At the LDA level, the (001) face of NbRh (P2/m) (film thickness 18.0 Å) (remark: doubtful: it includes the strain energy of another functional's geometry) shows a surface energy γ of 2.55 J/m2.
According to SOGGA, the (11-20) surface of Cd2SnS2Se (P3m1) (5.9 Å film) (remark: doubtful: it includes the strain energy of another functional's geometry) has a surface energy γ of 0.63 J/m2.